[HSE06-D3(BJ) on r²SCAN+rVV10 geometries] bilayer of MoSSe (S-Mo-Se from the bottom) in AbA AcA stacking, anion positions in capital letters, lowest atomic plane first (remark: not checked against measurements): electrostatic potential of the top vacuum region relative to the bottom one = 1529.1 mV
[PW6B95-D3(BJ)//ωB97X-D3(BJ)] protolytic elimination of HCl from RhCl3 + HCOOH to form Rh(HCOO)Cl2 in the gas phase (remark: the same calculation in ωB97M-V missed its lab check on activation energies; a ground state's spin is unsure): enthalpy of activation at 298 K (singlet pathway, from separated reactants) = -15.7 kJ mol⁻¹
[ωB97M-V/C-PCM//B3LYP-D4] aqueous cleavage of the Al-O bond of Al(OH)2(H2O)-OSi(OH)3 (a cluster model of a silicate of Al) by acetic acid, pathway with the entering group first bound to the metal, at 1 M etchant with 3 more explicit waters (remark: this method missed its lab check; the change with temperature is unreliable; the metal has fewer neighbors than in many solids, so may react far more easily than its film; the metal may hold too few waters; ωB97M-V's barriers on metals are below measured ones; forms with a further bridge, which can be much lower, were left out): log10(k_Eyring/s⁻¹) per bond at 80 °C with 1 mol/L etchant = 6.0
[r²SCAN+rVV10//rev-vdW-DF2] MoHCp adsorbed on Si-terminated Mo3Si(110) (remark: the same calculation in rev-vdW-DF2 missed its lab check): ΔEf (vs. Mo(s), CH4(g), H2(g)) = 4.60 eV